DFT results

WC gives ordered Hf0.5Zr0.5C (space group R-3m) a DOS within ~0.4 eV of E_F of 0.155 states/eV per atom.
r²SCAN+rVV10 gives ordered NbAs0.375P0.625 (space group Cm) (remark: doubtful: the average over energy may be far from the value at the Fermi level itself, and can even change the other way) a DOS within ~0.4 eV of E_F of 0.241 states/eV per atom.